According to ωB97M-V/C-PCM//B3LYP-D4, the aqueous reaction CH3C(O)OOH + H16Si10 (SMILES [SiH2]1[SiH]2[SiH2][SiH]3[SiH2][SiH]1[SiH2][SiH]([SiH2]2)[SiH2]3) → CH3COOH + H16OSi10 (SMILES O1[SiH2][SiH]2[SiH2][SiH]3[SiH2][SiH]1[SiH2][SiH]([SiH2]2)[SiH2]3) (1 molar in pure water, molecules treated as undissociated, explicit solvent omitted) (remark: checked against only a few measurements) has a Δ_rG(25 °C) of -466.9 kJ mol⁻¹.
According to rev-vdW-DF2//r²SCAN+rVV10, the reaction PH3(g) → PH2* + H* (dissociative adsorption) at two atoms of one trimer (bare As and bare As) on bare GaAs(111)B-(2×2) (in-plane supercell area 1.66 nm²) (remark: not checked against measurements) has an E_ads of the unreacted molecule (negative = bound) of -0.23 eV and an energy of reaction, from isolated reactants to product of 0.02 eV.